When ZnCu2GeTe2S2 (Fmm2) is calculated with HSE06+D3, the computed smallest direct gap is 0.57 eV, the computed band gap with SOC is 0.55 eV, the crystallographic density Dx is 5.55 g cm⁻³ and the formation energy with respect to competing phases is 70 meV atom⁻¹.

When AlPdY(112) (Pnma) is calculated with DFT (r2SCAN), the work function φ is 3.8 eV.

We ran DFT (r2SCAN) on HgAg2SiS4(112) (I-42m) and found that its surface energy per unit area is 0.4 J/m^2.

When Sn4RhNi (P4/mmm) is calculated with the RPA on formation and cohesion (on r2SCAN's orbitals), the RPA atomization energy per atom is 4.20 eV/atom.

When rucklidgeite (Bi2PbTe4) (R-3m) is calculated with r2SCAN+rVV10, the atomic volume is 35 Å³ per atom.

We ran r2SCAN+U on Ta2NiO6 (P-1) (remark: with most of the surface rearranged) and found that its elongation of the equilibrium crystal shape is 1.169, its flatness of the Wulff construction is 1.06, its surface area fraction of the dominant form on the equilibrium crystal shape is 18 %, its average surface energy of the equilibrium crystal shape is 0.92 J/m^2, its ΔEf (5 nm particle) is -2.582 eV/atom and its sphericity Ψ of the equilibrium particle shape is 0.92.

We ran DFT (r2SCAN) on melilite-type CuBa2Ge2O7 and found that its elongation of the equilibrium crystal shape is 1, its flatness of the Wulff construction is 1.16, its surface area fraction of the dominant form on the equilibrium crystal shape is 61 %, its average surface energy of the equilibrium crystal shape is 0.74 J/m^2, its ΔEf (5 nm particle) is -2.086 eV/atom and its sphericity Ψ of the equilibrium particle shape is 0.93.

When tetragonal Pt2Si is calculated with r2SCAN+rVV10, the net magnetization is 0.0 Bohr magnetons per atom.

When the (111) surface of Ti3TlC (Pm-3m) is calculated with DFT (r2SCAN), the surface energy per unit area is 2.2 J/m^2.

When AlMgY (P-62m) is calculated with DFT (r2SCAN), the lowest E_f (antisite pair) is 0.41 eV.

When SnTiO4(110) (P-421m) is calculated with DFT (r2SCAN), the r2SCAN E_ads(H2, molecular) is -0.18 eV.

When PbSb4Te7 (P-3m1) is calculated with optB86b-vdW, the computed E_gap is 0.1 eV.